First-principles data

HfTi2Au in P4/mmm (in the unit cell of HfZr2Au) was studied in PET-OMat-S (machine-learned potential), where its min. optical phonon freq. at Γ (imag. as negative) equals 50.69 cm^-1.
SiSSe in Cmmm (8 GPa) was studied in r2SCAN+D3(BJ), where its min. optical phonon freq. at Γ (imag. as negative) equals 63.49 cm^-1.
Within r2SCAN, GaRhF6 in R-3 (on the lattice of InRhF6) is found to have a min. optical phonon freq. at Γ (imag. as negative) of 116.7 cm^-1, a relative permittivity εr (electronic contribution, averaged over directions) of 2.889 and a zero-frequency electronic refractive index (directional average) of 1.700.
Within PET-OMat-S (machine-learned potential), RhCo3Al4 in P4/mmm is found to have a min. optical phonon freq. at Γ (imag. as negative) of 111.9 cm^-1.
Within HSEsol, AlCu in P6/mmm (uniaxial strain ε = +1.2% along [1-100]) is found to have a min. optical phonon freq. at Γ (imag. as negative) of 71.09 cm^-1.
Within rVV10, Zr3TiP2S4 in Pm is found to have a min. optical phonon freq. at Γ (imag. as negative) of 94.28 cm^-1.
Within WC, ZrPd3 in Pm-3m is found to have a min. optical phonon freq. at Γ (imag. as negative) of 140.3 cm^-1.
VPdNi2Ge2 in P4mm (5 GPa) was studied in r2SCAN, where its min. optical phonon freq. at Γ (imag. as negative) equals 102.2 cm^-1.